Relaxed structures from a DFT study of C on Si's site near the interface of SiO2 on 4H-SiC(11-20)

They can include metastable forms and reference structures, such as a clean host or a free molecule. Learned potentials proposed many of the starting structures, and made any amorphous part.

A periodic cell (C81H4O57Si105), relaxed in r2SCAN:
247
Lattice="10.6618 0 0 0 10.0772 0 0.455 0.5969 26.1351" pbc="T T T"
C 8.109 2.125 0.529
Si 2.811 0.166 0.625
C 2.831 2.09 0.591
C 6.424 9.53 0.621
Si 8.125 0.222 0.718
Si 4.578 5.2 0.729
C 4.557 7.089 0.664
C 10.055 7.232 0.744
Si 6.349 7.634 0.669
Si 1.026 2.645 0.774
Si 6.336 2.735 0.779
C 0.939 4.541 0.787
C 6.343 4.607 0.829
Si 9.927 5.363 0.792
C 1.091 9.524 0.76
Si 1.18 7.68 0.892
Si 9.027 2.74 2.144
Si 0.132 0.182 2.229
Si 5.454 0.161 2.17
Si 3.704 2.68 2.194
C 7.275 7.119 2.229
Si 9.052 7.782 2.239
C 3.68 9.628 2.201
C 9.019 9.669 2.234
C 5.468 2.049 2.269
C 0.126 2.066 2.268
C 3.692 4.564 2.251
C 9.033 4.631 2.277
Si 1.918 5.173 2.297
Si 7.255 5.234 2.323
Si 3.724 7.723 2.256
C 1.988 7.044 2.377
C 2.801 2.071 3.749
C 8.14 2.099 3.728
C 6.362 9.627 3.734
Si 2.807 0.178 3.755
Si 8.133 0.205 3.765
Si 1.019 2.691 3.802
Si 6.357 2.693 3.797
C 1.024 4.572 3.829
C 6.356 4.583 3.835
Si 4.585 5.21 3.796
Si 9.916 5.223 3.815
C 4.617 7.11 3.782
C 9.92 7.125 3.789
Si 1.042 7.73 3.83
Si 6.385 7.742 3.774
C 1.033 9.62 3.77
Si 0.139 0.178 5.315
Si 5.47 0.178 5.296
C 0.135 2.069 5.333
C 5.47 2.072 5.331
Si 3.692 2.694 5.304
Si 9.023 2.703 5.301
C 3.697 4.584 5.333
C 9.026 4.59 5.342
C 7.258 7.115 5.321
Si 3.706 7.734 5.317
Si 9.03 7.743 5.323
C 3.694 9.624 5.3
C 9.019 9.634 5.306
Si 1.922 5.213 5.351
Si 7.249 5.218 5.364
C 1.928 7.109 5.355
Si 2.806 0.178 6.846
Si 8.132 0.182 6.847
C 2.804 2.073 6.846
C 8.13 2.075 6.844
C 6.355 9.628 6.845
Si 1.025 2.695 6.873
Si 6.355 2.697 6.877
C 1.036 4.584 6.887
C 6.358 4.585 6.913
Si 4.585 5.216 6.877
Si 9.92 5.218 6.872
C 4.59 7.11 6.852
C 9.921 7.115 6.859
Si 1.035 7.736 6.876
Si 6.364 7.737 6.854
C 1.027 9.625 6.857
C 5.473 2.087 8.427
C 10.789 2.072 8.41
Si 3.688 2.695 8.393
Si 9.014 2.693 8.392
C 3.713 4.583 8.424
C 9.026 4.58 8.393
Si 1.917 5.216 8.43
C 1.924 7.113 8.409
C 7.26 7.111 8.383
Si 3.7 7.733 8.386
Si 9.029 7.74 8.391
C 3.69 9.624 8.388
C 9.017 9.626 8.384
Si 5.471 10.25 8.401
Si 10.792 10.257 8.396
Si 7.266 5.223 8.451
C 2.779 2.067 9.91
C 8.119 2.059 9.928
Si 9.866 5.221 9.936
C 4.591 7.104 9.908
C 9.924 7.11 9.919
Si 1.03 7.738 9.938
Si 6.377 7.682 9.932
C 1.008 9.631 9.94
C 6.356 9.59 9.937
Si 8.121 10.24 9.926
Si 2.787 10.252 9.925
Si 1 2.698 9.959
Si 6.365 2.722 9.98
C 0.995 4.584 9.964
Si 4.622 5.218 9.97
C 6.462 4.648 10.099
Si 3.665 2.684 11.436
C 8.838 4.646 11.448
C 7.282 6.909 11.44
Si 3.703 7.723 11.432
C 5.443 2.063 11.488
C 10.739 2.103 11.516
Si 8.959 2.725 11.465
C 3.688 4.566 11.46
Si 1.92 5.217 11.478
C 7.259 5.203 11.45
C 1.929 7.111 11.463
Si 9.033 7.686 11.461
C 3.676 9.611 11.46
C 8.987 9.59 11.459
Si 5.447 10.245 11.459
Si 10.76 10.26 11.48
C 6.479 4.649 12.823
C 2.722 2.04 12.906
C 4.647 7.042 12.897
Si 6.396 7.69 12.936
C 8.082 2.042 12.996
Si 6.354 2.733 13.003
C 1.051 4.626 13.029
Si 4.636 5.173 12.957
Si 9.902 5.241 12.952
C 9.954 7.117 13.007
Si 1.071 7.75 13.012
C 0.992 9.628 13.011
C 6.317 9.599 12.972
Si 2.759 10.239 12.991
Si 8.082 10.219 12.988
Si 1.004 2.732 13.062
Si 3.571 2.599 14.418
Si 8.97 2.731 14.444
Si 7.312 5.311 14.408
Si 3.863 7.685 14.398
C 5.367 2.063 14.539
C 9.043 4.609 14.472
C 2.079 7.213 14.529
C 7.272 7.163 14.497
Si 9.027 7.71 14.53
C 3.725 9.53 14.481
C 8.99 9.564 14.475
Si 10.698 10.223 14.519
C 10.716 2.04 14.592
C 3.744 4.5 14.552
Si 1.99 5.332 14.576
Si 5.462 10.223 14.559
H 8.497 9.941 15.379
H 2.872 2.091 15.614
O 6.43 4.946 15.728
O 4.768 7.262 15.731
O 0.97 5.052 15.812
O 3.071 9.477 15.811
O 6.206 9.47 15.825
O 5.425 2.664 15.888
Si 10.022 5.316 15.906
O 9.712 6.927 15.85
O 0.569 9.472 15.869
O 8.443 2.348 15.968
O 0.333 2.432 16.001
Si 4.982 4.271 15.962
Si 6.303 7.822 15.965
Si 1.79 8.409 15.963
Si 9.677 2.812 16.947
O 9.606 4.434 17.215
O 1.665 7.605 17.349
O 4.404 4.639 17.412
O 6.948 7.476 17.42
O 9.669 2.075 18.349
Si 1.733 7.799 18.948
Si 7.175 8.11 18.911
Si 4.569 4.3 18.977
O 8.615 8.868 18.969
O 5.869 9.043 19.14
O 3.305 8.067 19.219
O 3.968 2.853 19.281
O 6.133 4.31 19.36
O 0.631 8.921 19.35
O 3.769 10.462 19.614
O 1.412 6.476 19.835
Si 9.322 2.116 19.923
O 3.779 5.365 19.876
Si 4.422 9.034 19.855
Si 9.837 9.209 20.002
O 7.211 7.072 20.143
Si 3.311 1.759 20.242
O 7.771 2.447 20.179
O 1.713 1.965 20.255
O 9.693 0.662 20.469
O 10.184 3.21 20.736
Si 6.883 3.696 20.659
Si 2.489 5.71 20.784
Si 1.01 2.974 21.305
O 7.752 4.865 21.339
O 1.791 4.386 21.375
O 9.729 8.402 21.39
O 4.607 8.655 21.415
Si 7.187 6.351 21.593
O 3.724 1.801 21.802
O 5.808 3.259 21.76
O 3.03 6.614 22.021
O 5.667 6.362 22.165
Si 4.42 7.374 22.386
Si 5.004 2.217 22.674
O 8.118 7.005 22.741
O 1.025 2.312 22.793
Si 8.995 8.358 22.822
O 5.905 0.932 22.99
O 7.998 9.585 23.135
Si 7.197 0.669 23.927
O 8.082 2.033 23.935
O 4.418 7.897 23.912
O 4.541 2.908 24.047
O 10.14 8.286 23.971
O 10.047 3.779 24.055
Si 0.866 3.142 24.17
O 2.231 4.033 24.348
O 7.596 4.569 24.446
Si 8.65 3.31 24.754
Si 3.645 3.676 25.131
Si 3.971 8.357 25.383
Si 10.309 8.986 25.41
O 6.481 10.476 25.386
O 4.327 5.104 25.542
Si 7.774 5.801 25.517
O 7.456 7.425 25.474
O 0.976 9.961 25.532
O 3.879 9.996 25.486
O 9.157 10.122 25.532
O 0.768 2.46 25.641
O 9.385 5.656 25.69
O 2.481 7.749 25.709
H 6.019 2.891 25.752
H 1.921 5.537 26.052

A periodic cell (C81H4O57Si105, charge +1, net moment 1 μB), relaxed in r2SCAN:
247
Lattice="10.6618 0 0 0 10.0772 0 0.455 0.5969 26.1351" pbc="T T T"
C 8.1 2.12 0.524
Si 2.801 0.164 0.616
C 2.822 2.086 0.586
C 6.415 9.526 0.613
Si 8.116 0.219 0.709
Si 4.569 5.196 0.719
C 4.548 7.085 0.658
C 10.046 7.228 0.739
Si 6.339 7.631 0.659
Si 1.017 2.64 0.764
Si 6.328 2.731 0.771
C 0.93 4.537 0.78
C 6.334 4.603 0.823
Si 9.918 5.359 0.782
C 1.083 9.521 0.754
Si 1.172 7.676 0.882
Si 9.018 2.736 2.132
Si 0.122 0.179 2.219
Si 5.444 0.158 2.159
Si 3.695 2.676 2.183
C 3.683 4.559 2.244
C 7.266 7.115 2.224
Si 3.715 7.72 2.245
Si 9.042 7.778 2.228
C 3.671 9.624 2.195
C 9.01 9.665 2.229
C 5.46 2.046 2.265
C 0.117 2.062 2.261
C 9.024 4.627 2.271
Si 1.909 5.17 2.285
Si 7.247 5.231 2.313
C 1.978 7.04 2.37
Si 2.797 0.174 3.743
C 2.792 2.067 3.744
C 8.131 2.095 3.724
C 6.352 9.624 3.729
Si 8.123 0.202 3.754
Si 1.01 2.686 3.79
Si 6.349 2.689 3.787
C 1.014 4.567 3.821
C 6.347 4.58 3.832
Si 4.575 5.207 3.783
Si 9.907 5.219 3.803
C 4.607 7.106 3.776
C 9.91 7.121 3.784
Si 1.031 7.726 3.817
Si 6.374 7.739 3.761
C 1.024 9.615 3.764
Si 0.13 0.173 5.303
Si 5.46 0.176 5.284
C 0.127 2.063 5.328
C 5.463 2.07 5.33
Si 3.683 2.69 5.292
Si 9.015 2.697 5.289
C 3.688 4.58 5.327
C 9.017 4.585 5.337
Si 1.912 5.208 5.336
C 1.918 7.103 5.348
C 7.247 7.112 5.315
Si 3.694 7.731 5.302
Si 9.019 7.74 5.311
C 3.685 9.62 5.294
C 9.009 9.63 5.301
Si 7.242 5.216 5.354
Si 2.794 0.173 6.832
Si 8.123 0.177 6.835
C 2.796 2.067 6.841
C 8.123 2.07 6.842
C 4.579 7.107 6.845
Si 6.351 7.739 6.835
C 6.344 9.627 6.84
Si 1.016 2.687 6.861
Si 6.351 2.694 6.869
C 1.024 4.576 6.878
C 6.355 4.584 6.919
Si 4.582 5.213 6.856
Si 9.907 5.213 6.858
C 9.908 7.108 6.855
Si 1.022 7.731 6.862
C 1.016 9.618 6.852
C 5.47 2.089 8.43
C 10.781 2.063 8.408
Si 3.681 2.681 8.381
Si 9.006 2.683 8.384
C 3.708 4.572 8.402
C 9.013 4.573 8.399
Si 1.919 5.208 8.401
Si 7.258 5.241 8.444
C 1.908 7.102 8.401
C 7.247 7.117 8.376
Si 3.68 7.733 8.366
Si 9.02 7.737 8.379
C 3.68 9.62 8.381
C 9.007 9.62 8.382
Si 5.46 10.248 8.387
Si 10.784 10.247 8.386
C 2.779 2.051 9.905
C 8.111 2.056 9.932
Si 1.004 2.674 9.949
C 1.039 4.564 9.941
Si 4.55 5.224 9.944
Si 9.922 5.203 9.898
C 4.564 7.098 9.899
C 9.904 7.087 9.916
Si 1.02 7.723 9.932
Si 6.343 7.695 9.895
C 1 9.61 9.933
C 6.34 9.587 9.934
Si 2.778 10.237 9.916
Si 8.109 10.226 9.918
Si 6.35 2.706 9.99
C 6.429 4.668 10.128
Si 3.65 2.665 11.434
C 6.863 5.327 11.437
C 7.179 6.858 11.432
Si 3.685 7.718 11.432
C 10.769 2.045 11.515
C 5.427 2.05 11.486
Si 8.999 2.662 11.462
C 9.215 4.504 11.451
C 3.685 4.553 11.459
Si 1.916 5.203 11.478
C 1.916 7.095 11.463
Si 9.017 7.641 11.46
C 3.664 9.6 11.459
C 8.964 9.554 11.457
Si 5.431 10.233 11.456
Si 10.762 10.215 11.477
C 6.455 4.677 12.767
C 2.724 2.025 12.912
C 4.62 7.036 12.909
C 8.076 2.039 12.986
Si 6.341 2.721 12.981
Si 4.57 5.176 12.978
Si 9.971 5.218 12.985
C 9.94 7.093 13.006
Si 1.064 7.735 13.018
Si 6.362 7.701 12.963
C 0.985 9.606 13.016
C 6.301 9.595 12.971
Si 2.751 10.225 12.995
Si 8.07 10.206 12.99
Si 1.008 2.708 13.069
C 1.098 4.608 13.056
Si 3.568 2.585 14.426
Si 8.962 2.721 14.442
Si 7.317 5.329 14.381
Si 3.845 7.684 14.418
C 5.368 2.064 14.536
C 9.035 4.601 14.457
C 2.064 7.203 14.541
C 7.261 7.169 14.496
Si 9.02 7.704 14.535
C 3.714 9.528 14.49
C 8.981 9.556 14.472
Si 10.69 10.213 14.522
C 10.708 2.03 14.592
C 3.742 4.486 14.571
Si 1.993 5.323 14.605
Si 5.451 10.219 14.567
H 8.491 9.929 15.38
H 2.87 2.074 15.621
O 6.434 4.913 15.673
O 4.764 7.254 15.735
O 0.951 5.039 15.818
O 9.697 6.916 15.849
O 3.058 9.467 15.818
O 6.2 9.468 15.825
O 5.424 2.644 15.889
Si 10.003 5.304 15.917
O 0.555 9.463 15.871
O 8.429 2.334 15.957
O 0.317 2.423 15.998
Si 4.992 4.253 15.972
Si 6.295 7.821 15.982
Si 1.774 8.401 15.981
Si 9.658 2.792 16.951
O 9.577 4.416 17.21
O 4.428 4.64 17.413
O 6.954 7.461 17.418
O 1.649 7.588 17.354
O 9.65 2.053 18.346
Si 7.175 8.097 18.919
Si 4.57 4.298 18.988
Si 1.725 7.793 18.959
O 8.611 8.859 18.964
O 5.862 9.021 19.125
O 3.295 8.074 19.207
O 3.948 2.858 19.272
O 0.622 8.915 19.345
O 6.134 4.299 19.363
O 3.789 10.466 19.603
O 1.407 6.469 19.84
Si 9.314 2.103 19.928
O 3.778 5.374 19.867
Si 4.42 9.029 19.851
Si 9.83 9.199 20.004
O 7.211 7.056 20.145
Si 3.307 1.753 20.235
O 1.707 1.944 20.247
O 7.765 2.435 20.182
O 9.687 0.65 20.472
O 10.185 3.203 20.721
Si 6.881 3.686 20.667
Si 2.488 5.7 20.786
Si 1.008 2.96 21.297
O 7.751 4.853 21.345
O 1.798 4.367 21.361
O 9.72 8.386 21.386
O 4.602 8.643 21.407
Si 7.184 6.338 21.598
O 3.715 1.797 21.796
O 5.799 3.252 21.761
O 3.026 6.603 22.022
O 5.663 6.352 22.163
Si 4.417 7.364 22.383
Si 4.995 2.208 22.671
O 8.112 6.994 22.747
O 1.016 2.303 22.786
Si 8.988 8.348 22.82
O 5.895 0.921 22.983
O 7.992 9.576 23.13
Si 7.188 0.66 23.918
O 8.071 2.026 23.93
O 4.415 7.893 23.907
O 4.532 2.896 24.046
O 10.038 3.773 24.047
O 10.136 8.279 23.966
Si 0.856 3.135 24.161
O 2.221 4.026 24.343
O 7.585 4.562 24.442
Si 8.64 3.304 24.743
Si 3.636 3.672 25.122
Si 3.962 8.354 25.374
Si 10.302 8.983 25.402
O 6.472 10.47 25.38
O 4.317 5.099 25.536
Si 7.766 5.797 25.507
O 7.448 7.421 25.469
O 0.97 9.956 25.527
O 3.871 9.993 25.481
O 9.15 10.117 25.527
O 0.758 2.454 25.635
H 6.008 2.882 25.748
O 9.375 5.651 25.683
O 2.474 7.744 25.704
H 1.911 5.532 26.044

A periodic cell (C81H4O57Si105, charge +1, net moment 1 μB), relaxed in r2SCAN:
247
Lattice="10.6618 0 0 0 10.0772 0 0.455 0.5969 26.1351" pbc="T T T"
C 8.102 2.118 0.522
Si 2.803 0.161 0.618
C 2.824 2.083 0.585
C 6.417 9.524 0.613
Si 8.118 0.216 0.709
Si 4.57 5.194 0.717
C 4.55 7.082 0.661
C 10.049 7.226 0.742
Si 6.341 7.628 0.659
Si 1.02 2.638 0.765
Si 6.329 2.728 0.765
C 0.931 4.535 0.779
C 6.335 4.6 0.814
Si 9.92 5.357 0.781
C 1.085 9.518 0.757
Si 1.174 7.674 0.886
Si 9.019 2.733 2.132
Si 0.124 0.176 2.221
Si 5.446 0.153 2.158
Si 3.696 2.673 2.181
C 3.683 4.556 2.24
C 7.268 7.112 2.223
Si 3.717 7.717 2.248
Si 9.045 7.776 2.231
C 3.673 9.621 2.197
C 9.012 9.663 2.23
C 5.46 2.042 2.258
C 0.118 2.06 2.262
C 9.025 4.624 2.269
Si 1.909 5.167 2.285
Si 7.248 5.228 2.302
C 1.981 7.037 2.374
Si 2.799 0.171 3.745
C 2.792 2.063 3.742
C 8.132 2.092 3.723
C 6.356 9.619 3.728
Si 8.126 0.199 3.756
Si 1.01 2.684 3.791
Si 6.35 2.684 3.779
C 1.014 4.566 3.821
C 6.345 4.574 3.813
Si 4.574 5.203 3.778
Si 9.908 5.217 3.804
C 4.609 7.102 3.779
C 9.913 7.119 3.787
Si 1.034 7.724 3.821
Si 6.377 7.735 3.763
C 1.026 9.613 3.767
Si 0.133 0.172 5.307
Si 5.462 0.167 5.284
C 0.126 2.063 5.329
C 5.461 2.059 5.318
Si 3.682 2.685 5.289
Si 9.014 2.696 5.29
C 3.683 4.575 5.319
C 9.015 4.583 5.338
Si 1.909 5.208 5.337
Si 7.241 5.211 5.328
C 7.252 7.105 5.317
Si 3.698 7.727 5.307
Si 9.023 7.738 5.315
C 3.687 9.615 5.297
C 9.012 9.629 5.304
C 1.92 7.103 5.353
Si 2.799 0.169 6.836
Si 8.128 0.176 6.84
C 2.791 2.063 6.837
C 8.123 2.07 6.844
C 4.584 7.102 6.85
Si 6.358 7.727 6.845
C 6.353 9.612 6.839
Si 1.013 2.69 6.862
Si 6.345 2.679 6.854
C 1.016 4.579 6.877
C 6.341 4.571 6.863
Si 4.567 5.208 6.852
Si 9.908 5.215 6.862
C 9.914 7.111 6.86
Si 1.03 7.734 6.869
C 1.02 9.621 6.857
C 5.451 2.041 8.397
C 10.784 2.074 8.412
Si 3.672 2.682 8.376
Si 9.009 2.69 8.389
C 3.664 4.573 8.39
C 9.017 4.58 8.405
Si 1.885 5.216 8.413
Si 7.257 5.212 8.382
C 1.919 7.11 8.41
C 7.261 7.097 8.391
Si 3.697 7.727 8.378
Si 9.029 7.744 8.385
C 3.682 9.612 8.388
C 9.014 9.627 8.388
Si 5.464 10.217 8.387
Si 10.792 10.258 8.392
C 6.28 4.523 9.801
C 2.777 2.073 9.911
C 8.114 2.066 9.936
Si 6.341 2.67 9.936
Si 4.56 5.211 9.923
Si 9.86 5.25 9.941
C 4.594 7.094 9.915
C 9.927 7.127 9.924
Si 1.039 7.748 9.937
Si 6.38 7.655 9.936
C 1.009 9.641 9.944
Si 8.127 10.238 9.928
Si 2.789 10.256 9.923
Si 0.995 2.704 9.957
C 0.983 4.593 9.974
C 6.363 9.569 9.95
Si 3.669 2.69 11.433
Si 3.709 7.735 11.434
C 5.452 2.074 11.488
C 10.736 2.123 11.523
Si 8.95 2.727 11.483
C 3.701 4.574 11.461
C 8.822 4.684 11.494
Si 1.927 5.229 11.481
C 7.335 6.886 11.521
C 1.937 7.122 11.468
Si 9.075 7.716 11.473
C 3.683 9.621 11.463
C 8.996 9.605 11.47
Si 5.453 10.247 11.465
Si 10.77 10.275 11.484
C 7.456 5.343 11.764
C 6.534 4.689 12.832
C 2.732 2.055 12.908
C 4.659 7.068 12.904
C 8.097 2.052 13.015
Si 6.379 2.741 13
C 1.076 4.637 13.043
Si 4.655 5.207 12.954
Si 9.958 5.271 13.009
C 9.976 7.136 13.026
Si 6.398 7.721 12.977
Si 1.095 7.771 13.022
C 1.003 9.646 13.017
C 6.329 9.616 12.983
Si 8.095 10.23 13.003
Si 2.771 10.255 12.997
Si 1.014 2.74 13.069
Si 3.585 2.621 14.415
Si 3.874 7.709 14.412
C 5.382 2.088 14.534
Si 8.988 2.74 14.466
C 3.776 4.522 14.547
C 9.066 4.626 14.495
Si 7.347 5.345 14.492
C 2.095 7.232 14.538
C 7.285 7.186 14.53
C 3.735 9.553 14.489
C 9.003 9.582 14.49
Si 10.714 10.239 14.531
C 10.732 2.055 14.604
Si 2.021 5.354 14.591
Si 9.046 7.731 14.557
Si 5.47 10.245 14.571
H 8.512 9.96 15.394
H 2.889 2.122 15.616
O 4.781 7.283 15.739
O 6.445 4.955 15.772
O 1.002 5.063 15.824
O 3.082 9.497 15.818
O 6.214 9.5 15.837
O 5.445 2.678 15.88
Si 10.057 5.328 15.941
O 9.734 6.936 15.865
O 0.581 9.484 15.876
O 0.349 2.447 16.009
O 8.459 2.365 15.983
Si 4.989 4.279 15.984
Si 6.308 7.854 15.998
Si 1.804 8.426 15.983
Si 9.698 2.815 16.97
O 9.632 4.44 17.234
O 4.388 4.638 17.418
O 6.959 7.492 17.436
O 1.673 7.61 17.355
O 9.686 2.069 18.36
Si 7.181 8.123 18.936
Si 4.563 4.291 18.989
Si 1.741 7.797 18.963
O 8.622 8.875 18.977
O 5.87 9.052 19.146
O 3.316 8.054 19.219
O 3.968 2.838 19.271
O 6.131 4.304 19.35
O 0.638 8.921 19.355
O 3.749 10.451 19.609
O 1.412 6.47 19.836
Si 9.323 2.111 19.937
O 3.773 5.352 19.887
Si 4.421 9.033 19.862
Si 9.845 9.208 20.014
Si 3.303 1.752 20.238
O 1.707 1.972 20.247
O 7.77 2.442 20.167
O 7.211 7.075 20.154
O 9.699 0.659 20.483
O 10.179 3.212 20.744
Si 6.88 3.689 20.653
Si 2.484 5.704 20.795
Si 1.006 2.972 21.309
O 7.747 4.857 21.333
O 1.784 4.385 21.387
O 9.731 8.39 21.392
O 4.608 8.652 21.419
Si 7.185 6.342 21.6
O 5.801 3.249 21.747
O 3.716 1.793 21.797
O 3.026 6.615 22.024
O 5.664 6.355 22.166
Si 4.42 7.368 22.388
Si 4.999 2.209 22.667
O 8.119 6.991 22.747
O 1.022 2.298 22.791
Si 8.993 8.346 22.823
O 5.901 0.923 22.981
O 7.994 9.573 23.131
Si 7.192 0.659 23.918
O 8.078 2.023 23.929
O 4.42 7.891 23.913
O 4.537 2.9 24.04
O 10.043 3.772 24.048
O 10.139 8.275 23.971
Si 0.86 3.131 24.165
O 2.223 4.024 24.346
O 7.59 4.559 24.435
Si 8.644 3.302 24.741
Si 3.64 3.669 25.12
Si 3.965 8.352 25.379
Si 10.306 8.98 25.406
O 6.476 10.469 25.38
O 4.317 5.098 25.533
Si 7.767 5.795 25.501
O 7.449 7.42 25.467
O 0.973 9.954 25.53
O 3.874 9.991 25.483
O 9.153 10.115 25.528
O 0.759 2.451 25.638
H 6.012 2.879 25.741
O 9.377 5.651 25.682
O 2.477 7.742 25.707
H 1.913 5.529 26.044

A periodic cell (C81H4O57Si105, charge +2), relaxed in r2SCAN:
247
Lattice="10.6618 0 0 0 10.0772 0 0.455 0.5969 26.1351" pbc="T T T"
C 8.101 2.13 0.527
Si 2.808 0.18 0.615
C 2.824 2.098 0.587
C 6.414 9.535 0.61
Si 8.123 0.233 0.713
Si 4.567 5.206 0.718
C 4.547 7.095 0.662
C 10.046 7.236 0.746
Si 6.34 7.635 0.661
Si 1.018 2.65 0.761
Si 6.328 2.741 0.769
C 0.929 4.547 0.784
C 6.332 4.612 0.822
Si 9.916 5.366 0.784
C 1.082 9.532 0.752
Si 1.171 7.676 0.891
Si 9.018 2.743 2.136
Si 0.123 0.187 2.233
Si 5.45 0.169 2.164
Si 3.695 2.686 2.184
C 3.683 4.57 2.25
C 7.267 7.123 2.228
Si 3.721 7.729 2.249
Si 9.043 7.785 2.238
C 3.672 9.633 2.197
C 9.012 9.673 2.236
C 0.119 2.07 2.264
C 5.461 2.056 2.267
C 9.024 4.633 2.276
Si 1.907 5.178 2.288
Si 7.244 5.238 2.312
C 1.982 7.05 2.378
C 2.796 2.075 3.749
C 8.133 2.101 3.729
C 6.356 9.63 3.732
Si 2.805 0.184 3.753
Si 8.127 0.21 3.765
Si 1.014 2.695 3.795
Si 6.35 2.698 3.79
C 1.016 4.575 3.829
C 6.348 4.586 3.833
Si 4.575 5.216 3.787
Si 9.908 5.227 3.808
C 4.61 7.114 3.782
C 9.915 7.127 3.789
Si 1.038 7.733 3.831
Si 6.378 7.745 3.771
C 1.029 9.623 3.768
Si 0.136 0.182 5.316
Si 5.465 0.181 5.295
C 0.13 2.071 5.334
C 5.465 2.073 5.332
Si 3.687 2.699 5.298
Si 9.018 2.707 5.296
C 3.692 4.587 5.335
C 9.02 4.591 5.344
Si 1.918 5.218 5.345
C 7.254 7.117 5.32
Si 3.703 7.738 5.316
Si 9.026 7.746 5.323
C 3.691 9.626 5.301
C 9.016 9.636 5.306
Si 7.243 5.223 5.356
C 1.925 7.111 5.356
Si 2.804 0.181 6.846
Si 8.129 0.184 6.848
C 2.802 2.075 6.847
C 8.126 2.075 6.846
C 6.354 9.629 6.845
Si 1.024 2.699 6.867
Si 6.353 2.7 6.87
C 1.033 4.585 6.889
C 6.355 4.586 6.913
Si 4.583 5.22 6.871
Si 9.919 5.223 6.866
C 4.589 7.113 6.853
C 9.92 7.116 6.859
Si 1.034 7.739 6.876
Si 6.362 7.74 6.854
C 1.026 9.627 6.857
C 5.47 2.087 8.428
C 10.786 2.073 8.411
Si 3.687 2.7 8.387
Si 9.015 2.697 8.385
C 3.714 4.585 8.427
C 9.024 4.581 8.396
Si 1.919 5.222 8.425
Si 7.267 5.228 8.441
C 1.925 7.115 8.41
C 7.261 7.112 8.383
Si 3.701 7.736 8.386
Si 9.03 7.742 8.391
C 3.691 9.626 8.389
C 9.019 9.627 8.386
Si 5.47 10.251 8.401
Si 10.792 10.259 8.396
C 2.776 2.068 9.91
C 8.118 2.058 9.931
Si 9.872 5.227 9.932
C 4.594 7.106 9.911
C 9.927 7.111 9.919
Si 1.033 7.74 9.939
Si 6.38 7.682 9.932
C 1.01 9.633 9.941
C 6.36 9.589 9.938
Si 8.123 10.24 9.927
Si 2.788 10.253 9.925
Si 1 2.703 9.951
Si 6.37 2.729 9.966
C 0.997 4.586 9.966
Si 4.625 5.225 9.964
C 6.464 4.649 10.102
Si 3.664 2.69 11.424
C 8.839 4.649 11.449
C 7.272 5.209 11.438
C 7.289 6.904 11.44
Si 3.707 7.724 11.433
C 5.44 2.061 11.485
C 10.738 2.105 11.521
Si 8.959 2.733 11.458
C 3.692 4.568 11.462
Si 1.925 5.223 11.475
C 1.934 7.113 11.465
Si 9.04 7.686 11.463
C 3.681 9.612 11.463
C 8.992 9.592 11.46
Si 5.451 10.241 11.459
Si 10.764 10.261 11.481
C 6.48 4.644 12.828
C 2.73 2.04 12.91
C 4.654 7.048 12.902
Si 6.409 7.681 12.94
C 8.077 2.038 13.009
Si 6.356 2.74 12.967
C 1.058 4.63 13.031
Si 4.644 5.177 12.956
Si 9.91 5.247 12.956
C 9.961 7.122 13.01
Si 1.079 7.753 13.014
C 0.999 9.632 13.012
C 6.326 9.593 12.972
Si 2.767 10.24 12.991
Si 8.093 10.215 12.994
Si 1.002 2.741 13.058
Si 3.554 2.619 14.418
Si 7.327 5.307 14.415
Si 3.882 7.674 14.414
Si 8.974 2.739 14.454
C 9.054 4.613 14.474
C 2.092 7.227 14.533
C 7.28 7.159 14.504
Si 9.038 7.707 14.54
C 3.725 9.542 14.498
C 8.996 9.566 14.482
Si 10.71 10.223 14.525
C 5.373 2.04 14.583
C 10.725 2.041 14.598
C 3.755 4.503 14.554
Si 1.997 5.34 14.58
Si 5.5 10.195 14.57
H 8.511 9.946 15.39
H 2.889 2.1 15.629
O 6.444 4.931 15.733
O 4.779 7.251 15.742
O 0.982 5.057 15.813
O 3.086 9.491 15.806
O 6.222 9.451 15.837
O 5.481 2.661 15.852
Si 10.033 5.317 15.92
O 9.727 6.929 15.852
O 0.585 9.482 15.873
O 8.454 2.347 15.97
O 0.338 2.435 15.99
Si 4.985 4.292 15.972
Si 6.321 7.802 15.992
Si 1.798 8.416 15.985
Si 9.685 2.808 16.963
O 9.616 4.43 17.217
O 4.399 4.611 17.414
O 6.966 7.445 17.431
O 1.678 7.604 17.354
O 9.685 2.059 18.35
Si 7.183 8.093 18.929
Si 4.565 4.29 18.996
Si 1.736 7.796 18.966
O 8.62 8.852 18.967
O 5.87 9.022 19.122
O 3.307 8.069 19.219
O 3.951 2.849 19.281
O 0.63 8.917 19.347
O 6.132 4.301 19.355
O 3.794 10.461 19.617
O 1.412 6.469 19.839
Si 9.323 2.104 19.929
O 3.779 5.37 19.873
Si 4.432 9.027 19.858
Si 9.837 9.198 20.006
Si 3.306 1.747 20.246
O 7.771 2.441 20.16
O 7.211 7.062 20.162
O 1.706 1.942 20.254
O 9.686 0.649 20.473
O 10.184 3.202 20.734
Si 6.885 3.686 20.655
Si 2.488 5.701 20.79
Si 1.01 2.962 21.301
O 7.752 4.849 21.344
O 1.798 4.37 21.369
O 9.726 8.388 21.391
O 4.623 8.638 21.413
Si 7.188 6.333 21.609
O 3.71 1.8 21.808
O 5.807 3.243 21.751
O 3.031 6.605 22.025
O 5.67 6.345 22.183
Si 4.424 7.36 22.386
Si 4.997 2.213 22.67
O 1.017 2.304 22.793
O 8.121 6.989 22.757
Si 8.992 8.346 22.821
O 5.892 0.922 22.991
O 7.995 9.573 23.144
Si 7.189 0.663 23.913
O 8.074 2.027 23.935
O 4.415 7.896 23.912
O 4.542 2.909 24.047
O 10.141 8.283 23.973
O 10.039 3.784 24.053
Si 0.857 3.142 24.16
O 2.22 4.035 24.349
O 7.583 4.566 24.443
Si 8.641 3.311 24.736
Si 3.639 3.683 25.115
Si 3.961 8.362 25.373
Si 10.299 8.982 25.406
O 6.479 10.483 25.388
O 4.314 5.11 25.538
Si 7.764 5.806 25.501
O 7.448 7.431 25.472
O 0.97 9.97 25.546
O 3.87 10.002 25.483
O 9.161 10.129 25.537
O 0.758 2.462 25.638
H 6.011 2.886 25.747
O 9.373 5.663 25.686
O 2.471 7.758 25.71
H 1.908 5.541 26.047
